DFT results

In3Se4 (space group R-3m), Re substituting for In (3-fold site), 1 in 12 by HSE06 (remark: doubtful: the k-mesh, or the interpolation on it, may be too coarse) => net spin magnetic moment per cell 2.6 Bohr magnetons, maximum site-projected spin moment 2.118 Bohr magnetons
rhombohedral YC₃O₆H₃ (space group R3m), O-site N (N_O) (2-fold site), 1/12 substitution by r2SCAN => net spin magnetic moment per cell 1 Bohr magnetons, maximum site-projected spin moment 0.434 Bohr magnetons
tetragonal cesium tetrachloroplatinate (space group P4/mmm), neutral vacancy on the Cs sublattice (V_Cs), 28 atoms per supercell by MS-B86bl => net spin magnetic moment per cell 1 Bohr magnetons, maximum site-projected spin moment 0.164 Bohr magnetons
hexagonal BaAlBO₃F₂ (space group P6̄2c), Al-site Hg (Hg_Al), 1/6 substitution by r2SCAN => net spin magnetic moment per cell 1 Bohr magnetons, maximum site-projected spin moment 0.152 Bohr magnetons
A-gadolinia, Gd-site Sc (Sc_Gd), 1/12 substitution by EV93 => net spin magnetic moment per cell 77 Bohr magnetons, maximum site-projected spin moment 6.752 Bohr magnetons
spinel CdIn2O4 (space group Fd-3m), Cu substituting for In, 1 in 8 by r²SCAN+rVV10 => net spin magnetic moment per cell 2 Bohr magnetons, maximum site-projected spin moment 1.010 Bohr magnetons
2H-MoS2 (space group P63/mmc), Cu substituting for Mo, 25% Cu by r²SCAN+D3(BJ) (remark: doubtful) => net spin magnetic moment per cell 0.128 Bohr magnetons, maximum site-projected spin moment 0.037 Bohr magnetons
triclinic Mg₃CdZn₂Te₆ (space group P1), Te-site Sb (Sb_Te) (site 5 of 6), 1/24 substitution by PBEsol (remark: doubtful) => net spin magnetic moment per cell 0.315 Bohr magnetons, maximum site-projected spin moment 0.073 Bohr magnetons
ilmenite-type magnesium metagermanate, Ge-site Nb (Nb_Ge), 1/8 substitution by LDA => net spin magnetic moment per cell 0.927 Bohr magnetons, maximum site-projected spin moment 0.365 Bohr magnetons
rhombohedral IGZO (space group R3m), Ga-site Re (Re_Ga), 1/4 substitution by HLE16 => net spin magnetic moment per cell 4 Bohr magnetons
NiIn2GeO6 (space group R3), Ga substituting for Ge, 1 in 4 by AM05 => net spin magnetic moment per cell 7.007 Bohr magnetons, maximum site-projected spin moment 1.539 Bohr magnetons
tetragonal Sr₄Ti₃O₁₀ (space group I4/mmm), O-site Br (Br_O) (site 1 of 4), dopant: Br, 10% by AM05 => net spin magnetic moment per cell 1 Bohr magnetons, maximum site-projected spin moment 0.804 Bohr magnetons
monoclinic ordered Mg₁.₅Cd₀.₅SnO₄ (space group C2/m), neutral vacancy on the Sn sublattice (V_Sn), 28 atoms per supercell by PBEsol => net spin magnetic moment per cell 3.998 Bohr magnetons, maximum site-projected spin moment 0.597 Bohr magnetons
ScBiFe2O6 (space group Amm2), neutral O vacancy (next to 1 Fe), 30-atom cell by PBEsol (remark: not the ground state) => net spin magnetic moment per cell 28 Bohr magnetons, maximum site-projected spin moment 3.604 Bohr magnetons
trigonal Ca₂TeCl₂ (space group P3̄m1), Te-site Br (Br_Te), 1/6 substitution by HLE17 (remark: doubtful) => net spin magnetic moment per cell 1.007 Bohr magnetons
triclinic RbCN₅O₂ (space group P1), N-site Si (Si_N) (site 4 of 5), 1/20 substitution by LDA => net spin magnetic moment per cell 1 Bohr magnetons, maximum site-projected spin moment 0.570 Bohr magnetons
Hf3Sn2S3Se7 (space group P3m1), neutral S vacancy (site 2 of 3), 45-atom cell by r²SCAN+rVV10 (remark: doubtful: the moment doesn't fit the electron count, so bands are partly filled on this k-mesh) => net spin magnetic moment per cell 1.38 Bohr magnetons, maximum site-projected spin moment 0.222 Bohr magnetons
15R-silicon carbide, Si-site Ag (Ag_Si) (site 2 of 5), 1/20 substitution by LDA (remark: doubtful: the moment doesn't fit the electron count, so bands are partly filled on this k-mesh) => net spin magnetic moment per cell 0.867 Bohr magnetons, maximum site-projected spin moment 0.144 Bohr magnetons
hexagonal YGaO3 (space group P63cm), C substituting for Ga, 1 in 6 by r2SCAN (remark: doubtful) => net spin magnetic moment per cell 0.062 Bohr magnetons, maximum site-projected spin moment 0.004 Bohr magnetons
tetragonal Cu₄MnTe₄ (space group I4̄2m), Mn-site Fe (Fe_Mn), 1/4 substitution by sX-LDA => net spin magnetic moment per cell 14.81 Bohr magnetons, maximum site-projected spin moment 4.594 Bohr magnetons
orthorhombic InCu₃Ga₄O₈ (space group Pmm2), neutral vacancy on the Ga sublattice (V_Ga) (site 1 of 2), 32 atoms per supercell by EV93 (remark: doubtful) => net spin magnetic moment per cell 0.308 Bohr magnetons, maximum site-projected spin moment 0.088 Bohr magnetons
M-type GdTaO4 (space group C2/c), Pt substituting for Ta, 1 in 4 by BEEF-vdW => net spin magnetic moment per cell 29 Bohr magnetons, maximum site-projected spin moment 6.774 Bohr magnetons
delafossite cuprous aluminate (space group R3̄m), Cu-site Ta (Ta_Cu), dopant: Ta, 25% by LDA+U (remark: doubtful: the moment doesn't fit the electron count, so bands are partly filled on this k-mesh) => net spin magnetic moment per cell 1.677 Bohr magnetons, maximum site-projected spin moment 0.759 Bohr magnetons
trigonal CuRhF₆ (space group P3̄1c), neutral vacancy on the Cu sublattice (V_Cu), 48 atoms per supercell by PBEsol => net spin magnetic moment per cell 13 Bohr magnetons, maximum site-projected spin moment 0.760 Bohr magnetons
GeSi5 (space group P-6m2), As substituting for Si (site 2 of 5), 1 in 40 by r2SCAN (remark: doubtful: the moment doesn't fit the electron count, so bands are partly filled on this k-mesh) => net spin magnetic moment per cell 0.742 Bohr magnetons, maximum site-projected spin moment 0.033 Bohr magnetons
trigonal Mg₃Cd₃S₄Te₂ (space group P3m1), Te-site Bi (Bi_Te) (next to 1 Cd and 3 Mg), 1/8 substitution by LDA (remark: doubtful: the moment doesn't fit the electron count, so bands are partly filled on this k-mesh) => net spin magnetic moment per cell 0.651 Bohr magnetons, maximum site-projected spin moment 0.195 Bohr magnetons
Ba2LaTaO6 (space group R-3), Cs substituting for Ba, 7.14% Cs by PBEsol (remark: doubtful: the moment doesn't fit the electron count, so bands are partly filled on this k-mesh) => net spin magnetic moment per cell 0.694 Bohr magnetons, maximum site-projected spin moment 0.027 Bohr magnetons
rhombohedral magnesium hafnate (space group R3̄), neutral Mg-on-Hf antisite defect (Mg_Hf), 70 atoms per supercell by PBEsol => net spin magnetic moment per cell 2 Bohr magnetons, maximum site-projected spin moment 0.279 Bohr magnetons
La2Pd2O5 (space group P42/m), In substituting for Pd, 1 in 8 by PBEsol (remark: doubtful: the moment doesn't fit the electron count, so bands are partly filled on this k-mesh) => net spin magnetic moment per cell 0.701 Bohr magnetons, maximum site-projected spin moment 0.200 Bohr magnetons
cubic Mg₂HfO₄ (space group Fd3̄m), O-site N (N_O), dopant: N, 12.5% by MS0 => net spin magnetic moment per cell 1 Bohr magnetons, maximum site-projected spin moment 0.570 Bohr magnetons
gamma-manganese tetraphosphide, Mn-site Ru (Ru_Mn) (site 2 of 2), 1/8 substitution by PBEsol => net spin magnetic moment per cell 1 Bohr magnetons, maximum site-projected spin moment 0.574 Bohr magnetons
cotunnite HfO2 (space group Pnma), Ag substituting for Hf, 12.5% Ag by LDA => net spin magnetic moment per cell 0.998 Bohr magnetons, maximum site-projected spin moment 0.250 Bohr magnetons